Calculated properties

Crystal & Symmetry & System & Method & Remark & Result \\
\hline
Ni5ZnAl2 intermetallic & Cmmm & - & HISS & - & DOS near EF (about ±0.2 eV) 0.175 states/eV per atom \\
Ge5C3 & Cm & +1% biaxial strain in the (001) plane & DFT-HSE06 & - & DOS near EF (about ±0.2 eV) 0.080 states/eV per atom; E_strained − E_unstrained 2.154 meV/atom; mean in-plane stress σ∥ (positive = tensile) 1.610 GPa \\
TaMo5 intermetallic & P2/m & +2% uniaxial strain along [100] & AM05 & - & DOS near EF (about ±0.2 eV) 0.513 states/eV per atom \\
TaNb6Ag intermetallic & Pm-3 & - & DFT (LDA) & doubtful: the average over energy may be far from the value at the Fermi level itself, and can even change the other way & DOS near EF (about ±0.2 eV) 1.369 states/eV per atom \\
Mg4Bi & P-3m1 & - & optB86b-vdW & doubtful & DOS near EF (about ±0.2 eV) 0.469 states/eV per atom \\
Sc3Cu2Sn3 & P-62m & - & DFT-HSE06 & - & DOS near EF (about ±0.2 eV) 0.537 states/eV per atom \\
AuAl intermetallic & P2_13 & on the lattice of PdAl & DFT-HSE06 & - & DOS near EF (about ±0.2 eV) 0.167 states/eV per atom \\
ordered YAs0.75Sb0.25 & Cmmm & - & MN12-L & - & DOS near EF (about ±0.2 eV) 0.087 states/eV per atom \\
MoV2S6 & R-3 & on the lattice of MoSn2S6 & rVV10 & - & DOS near EF (about ±0.2 eV) 0.699 states/eV per atom; spin polarization near EF 99.64 %; highest spin magnetic moment among all atomic sites 1.632 μB \\
CuAl2-type In2Cu & - & +3% shear strain between [001] and [100] & HISS & - & DOS near EF (about ±0.2 eV) 0.257 states/eV per atom; E_strained − E_unstrained 2.335 meV/atom; shearing stress 0.907 GPa \\
TaMoSe2Te2 & P3m1 & +1.6% biaxial strain in the (0001) plane & DFT-r2SCAN & - & DOS near EF (about ±0.2 eV) 0.484 states/eV per atom \\
Si2CGe & P6_3mc & -2.25% biaxial strain in the (0001) plane, other dimensions held & GFN1-xTB (tight binding) & - & DOS near EF (about ±0.2 eV) 0.084 states/eV per atom; E_strained − E_unstrained 14.30 meV/atom; mean in-plane stress σ∥ (positive = tensile) -6.324 GPa \\